CdMnTi₂O₆ in R3, No. 146 / DFT-LDA (remark: doubtful: it includes the strain energy of another functional's geometry) / formation enthalpy: -2.61 eV per atom
In₇PAs₆ in R3, No. 146 / DFT (r2SCAN) / formation enthalpy: -0.39 eV per atom
KAg2BN2 in I4/mmm / DFT (PBEsol) / formation enthalpy: 0.08 eV per atom
HfZr₂S₆ in P3̄m1, No. 164 / DFT-LDA (remark: doubtful: it includes the strain energy of another functional's geometry) / formation enthalpy: -1.51 eV per atom
HfNb₅N₆ in R32, No. 155 / DFT (PBEsol) / formation enthalpy: -1.46 eV per atom
RbNaH2O2 in Pm / SevenNet-0 (machine-learned potential) / formation enthalpy: -1.31 eV per atom
AlBNP in P-6m2 / revPBE+D3(BJ) / formation enthalpy: -0.41 eV per atom
Hf2SSeTe2 in P3m1 / PBE+D3(BJ) / formation enthalpy: -1.00 eV per atom